Simulation summary

Crystal  Space group  System  Method  Remark  Result
iron  -  (110) thin film, ca. 14 Å thick, outermost iron exchanged for ruthenium  DFT (PBEsol)  -  magnetic moment 1.62 μB/atom
rhombohedral SbScSe2Te  R3m  two-dimensional (2D) nanosheet, 1-layer-thick film  DFT-LDA  doubtful  E_vac − E_VBM 4.75 eV
γ-copper(I) bromide (110) surface  -  film thickness 3.9 Å  revPBE+U  -  E_vac − E_VBM 5.02 eV
tetragonal PbSnO2  P4/nmm  two-dimensional (2D) nanosheet, 5-layer  revPBE+D3(BJ)  doubtful  CBM depth below vacuum 2.39 eV
monoclinic HfTiN2BrCl  Pm  -  PBE+D3(BJ)  -  average volume per atom 18.8 Å³ per atom
triclinic ordered Hf0.75Zr0.25O2  P1  -  DFT (PBEsol)  -  effective mass of electrons 1.34 m0
orthorhombic Al2TaNbO8  Pnc2  neutral Al vacancy (site 2 of 2), supercell size: 48 atoms  HSE06 hybrid DFT  -  theoretical largest gap near EF 2.342 eV; theoretical HOMO-LUMO gap 1.080 eV; total spin moment ms of the cell 1 μB; largest local magnetic moment (spin contribution) 0.733 μB
trigonal Ge2SbBiTe5  P3m1  -  DFT (PBEsol)  -  theoretical largest gap near EF 0.375 eV; theoretical HOMO-LUMO gap 0.375 eV